Calculated properties

Formula  Functional  Remark  Work of separation to the crystal's plain, relaxed faces [J/m²]  Work of cleaving the perfect crystal on the boundary's planes [J/m²]
the Σ3 (112)[1-10] symmetric tilt grain boundary in fcc Cu  DFT (r2SCAN)  not checked against measurements  2.92  3.59